{"compound": "ordered Al0.75In0.25N", "space_group": "Cm, no. 8", "system": "uniaxial strain ε = +1.5% along [010]", "method": "vdW-DF-C09", "calculated band gap [eV]": 2.45}
{"compound": "Cd3PbTe4", "space_group": "Amm2, no. 38", "method": "AM05", "remark": "doubtful: the gap is so narrow that the bands may be crossed or inverted", "calculated smallest direct gap [eV]": 0.986}
{"compound": "In2Al4N5Sb", "space_group": "P3m1", "system": "at 2 GPa", "method": "rev-vdW-DF2", "lattice constant a [Å]": 3.184, "lattice constant c [Å]": 19.39, "density [g/cm³]": 5.162, "mean distance to the nearest neighbour [Å]": 2.017, "shortest distance from In to its first shell of neighbours [Å]": 2.063, "longest distance from In to its first shell of neighbours [Å]": 2.257}
{"compound": "ordered In0.5Al0.5N", "space_group": "P3m1, no. 156", "lab value": "In0.5Al0.5N (alloy, wurtzite, P63mc): optical gap 2.56 eV (film, sputtered on sapphire, degenerate n-type 10^20-10^21 cm-3, Burstein-Moss shifted)", "method": "GW (G₀W₀@PBE)", "calculated band gap [eV]": 1.74}